Computed values

formula & symmetry & system & method & remark & electron affinity (EA) [eV] & lab value \\
\hline
orthorhombic barium bromide & - & (001) facet, film thickness 9.9 Å & r2SCAN meta-GGA & - & 1.6 & - \\
Hg2SSe & Pmc21 & (110) facet, film thickness 7.4 Å & DFT-LDA & - & 5.0 & - \\
rucklidgeite (Bi2PbTe4) & R-3m & nanosheet, 1L nanosheet & HSEsol & - & 4.4 & - \\
fluorite-type strontium chloride & Fm-3m & (111) facet, film thickness 4.0 Å & r²SCAN+rVV10+SOC & - & 1.8 & - \\
NbO5Ta & Pmn21 & (100) facet, film thickness 3.9 Å & PBE+rVV10L & - & 4.0 & - \\
WTeSe & - & sheet & DFT (PBE) & doubtful & 4.5 & - \\
tetragonal SiS2 & I-42d & (110) surface, 10.0 Å film & HSE06@PBE & - & 3.9 & - \\
AlGaInSb3 & Imm2 & (100) facet, film thickness 4.4 Å & PBE+D3 & - & 3.6 & - \\
tungsten diselenide (WSe2) & - & neutral selenium vacancy (V_Se) in a sheet, periodic cell with 36 atoms & HSE06 hybrid DFT & doubtful & 3.7 & - \\
Ge2Si & Pmn21 & (100) facet, 5.9 Å layer with hydrogen surface passivation & rev-vdW-DF2 & - & 3.3 & - \\
thenardite (sodium sulfate) & Fddd & (010) facet, film thickness 11.9 Å & DFT-LDA & - & 2.2 & - \\
WZ aluminum arsenide & - & (11-20) facet, film thickness 10.0 Å & PBE+SOC & - & 3.9 & AlAs (zincblende, F-43m): electron affinity 3.5 eV (298 K) \\
zinc oxide (ZnO) & - & (10-10) facet, film thickness 11.2 Å & DFT (PBE) & - & 4.8 & electron affinity 4.6 eV (single crystal, (10-10) face, sputtered and annealed, extrapolated to time zero after annealing, ARUPS) \\
delafossite CuInO2 & R-3m & (11-20) surface, 5.0 Å film & HSE06 hybrid DFT & - & 3.9 & - \\
HfZrO4 & Pmmn & (100) surface, 3.5 Å film & DFT (PBE) & - & 2.5 & - \\
CdSb-type zinc monoarsenide & - & (001) facet, film thickness 3.8 Å & rev-vdW-DF2 & - & 3.9 & - \\
indium phosphide (InP) & - & (110) facet, film thickness 10.5 Å & DFT (PBEsol) & - & 4.2 & electron affinity 4.38 eV (single crystal, (110) face, photoelectric threshold minus gap) \\
cadmium chloride (CdCl2) & - & neutral cadmium vacancy (V_Cd) in a sheet, 36-atom simulation cell, biaxially strained in-plane by +0.8% & HSEsol & - & 8.6 & - \\
zinc blende GeSi & F-43m & (110) facet, 17.6 Å layer with hydrogen surface passivation & rSCAN & - & 3.6 & - \\
chalcopyrite BeSnAs2 & I-42d & (110) surface, 4.0 Å film & r²SCAN+rVV10 & - & 4.4 & - \\
GaIn3Se3Te & - & nanosheet & HSE06 hybrid DFT & doubtful & 3.8 & - \\
SiSn & R-3m & (0001) facet, 13.7 Å layer with hydrogen surface passivation & PBE+D3 & - & 3.7 & - \\
BrGe2P & Pmn21 & nanosheet, 1L nanosheet & DFT (PBE) & - & 4.3 & - \\
Ga4In2SSe3Te2 & - & nanosheet & HSE06@PBE & doubtful & 3.4 & - \\
trirutile-type magnesium tantalate & - & (100) facet, film thickness 4.7 Å & DFT (PBEsol) & - & 4.6 & - \\
3R-molybdenum disulfide & - & nanosheet, 3L & DFT-LDA & doubtful & 4.6 & MoS2 (P63/mmc): electron affinity 4 eV \\
thortveitite-type cadmium pyrovanadate & - & (110) facet, film thickness 16.6 Å & B3LYP & - & 4.0 & - \\
GeSb2Se4 & - & nanosheet & r2SCAN meta-GGA & doubtful & 4.7 & - \\
SnO2 & - & (001) film, about 8 Å thick, with Se for the outermost O & SCAN & - & 5.3 & - \\
Ga4SeS3 & Cm & sheet, 1 layer & PBEsol+D3(BJ) & doubtful & 3.6 & - \\
Ba2S3 & I41md & (110) facet, film thickness 8.3 Å & optB88-vdW & - & 2.5 & - \\
tetragonal silver gallium sulfide & - & (110) facet, film thickness 4.1 Å & PW91 & - & 3.9 & - \\